First-principles data

hydrogen-terminated Si(110) surface, reaction AsH3(g) + H* → AsH2* + H2(g) (exchange with a surface group; the two bonds swap partners) at a surface Si atom, 1.25 nm² slab cell by ωB97M-V//r2SCAN+rVV10 (remark: not checked against measurements) -> E_ads before reaction (negative = bound) -0.18 eV, reaction energy ΔE, separated reactants → separated products -0.32 eV, energy of the adsorbed products relative to the separated reactants, before desorption -0.38 eV, desorption energy of the gaseous product 0.06 eV